gas-phase dissociative electron attachment e⁻ + MoCl(NMe2) → MoCl + NMe2⁻ by r²SCAN-D4//ωB97X-D3(BJ) (remark: not checked against measurements) → 0 K thermochemical threshold energy 2.50 eV
amorphous InGaZnO4 of low density (4.75 g/cm³), Ga atom (bonded to 5 O; 3.51 Å from the defect) at an O vacancy (charge 0; the missing O was bonded to 1 In, 1 Ga and 2 Zn; nearest metals Zn at 2.1 Å, Ga at 2.2 Å, In at 2.3 Å, Zn at 2.4 Å and Zn at 3.0 Å) by r2SCAN (remark: such values missed their lab check; a learned potential made the glass) → ⁷¹Ga C_Q 16.8 MHz, EFG tensor asymmetry 0.12
α-cristobalite SiO2(101) surface with 4.9 single silanol groups per nm², band of the symmetric Hf-O stretch of O bonded to two Hf (mixed with the skeletal bend at Hf bonded to three Cl and two O; one mode per cell) at the reacting site after the step Hf-O-H* + HfCl4 → Hf-O-HfCl3* + HCl (earlier: HfCl4 binds at O-H and loses Cl as HCl, then H2O replaces the grafted group's Cl with OH, releasing HCl (three times)), 1.6 nm² per periodic cell by r²SCAN+rVV10 (remark: the product may have lower forms; less sure, as it couples to atoms that were held) → relative contribution of the named vibration to the band 30 %
gas-phase dissociation TiCl3(OMe)⁺ → TiCl3 + OCH3⁺ (rearranged) by ωB97M-V//ωB97X-D3(BJ) (remark: not checked against measurements; unsure, as CCSD(T) disagrees) → 0 K dissociation energy 0.28 eV
β-Si3N4(0001) with 6.0 OH/nm² and 6.0 NH/nm², reaction O-H* + Ru(EtCp)(NC4H4) → O-Ru(EtCp)* + pyrrole (Ru(EtCp)(NC4H4) = (ethylcyclopentadienyl)(pyrrolyl)ruthenium), in-plane cell area 1.50 nm² by optB88-vdW//r²SCAN+rVV10 (remark: r2SCAN+rVV10 missed its lab check on barriers; the slab has a lower form) → activation energy E_a referenced to the adsorbed state 1.04 eV, TS energy relative to separated reactants -0.17 eV
Rh(211) with adsorbed CH2CHCHCH2 by rev-vdW-DF2 (remark: this method missed its lab check on binding energies) → Gibbs free energy change on adsorption (harmonic) at 200 °C and 10 Pa -1.57 eV, Gibbs free energy change on adsorption (harmonic) at 300 °C and 10 Pa -1.29 eV, Gibbs free energy change on adsorption (harmonic) at 400 °C and 10 Pa -1.03 eV
Ni(111) with adsorbed CH3C(O)2CHC(CH3)O by r²SCAN+rVV10//rev-vdW-DF2 (remark: the same calculation in rev-vdW-DF2 missed its lab check; some starts fell apart, so it may be short-lived) → E_f [CH4(g)/H2O(g)/H2(g) reference] 5.01 eV
single Pd atom on freestanding 1H-phase MoSe2 monolayer with two Se vacancies on opposite faces at nearest sites by r²SCAN+rVV10 (remark: not checked against measurements) → energy barrier for passing through the monolayer from the landing site 2.56 eV